Calculated properties

harmonic transition-state theory on RPBE//rev-vdW-DF2 predicts that the reaction Mo(Cp)* + O* → Mo* + cyclo[CH(O)CHCHCHCH]* on Mo(111) (remark: a lower path, on which other bonds change too, may exist; only an estimate, as no saddle converged) has a log10 of the forward rate constant in s⁻¹ (200 °C, per site at unit coverages) of -24.4, a log10 of the forward rate constant in s⁻¹ (300 °C, per site at unit coverages) of -17.9, a log10 of the forward rate constant in s⁻¹ (400 °C, per site at unit coverages) of -13.3 and a log10 of the backward rate constant in s⁻¹ (300 °C, per site at unit coverages) of 1.4.

harmonic transition-state theory on optB88-vdW//rev-vdW-DF2 predicts that the reaction Ru(C6H6)(chd)* → Ru(chd)* + C6H6* on Ru(0001) precovered with 1.3 chd per nm² (1.59 nm² cell, chd: 1,3-cyclohexadiene) (remark: the same calculation in rev-vdW-DF2 missed its lab check on clean surfaces' barriers; the search may have missed a lower arrangement of the layer; the path may rise further; only an estimate, as no saddle converged; may be too fast, as any rise to the separated fragments isn't counted) has a log10 of the forward rate constant in s⁻¹ (200 °C) of 3.2, a log10 of the forward rate constant in s⁻¹ (300 °C) of 4.9 and a log10 of the forward rate constant in s⁻¹ (400 °C) of 6.0.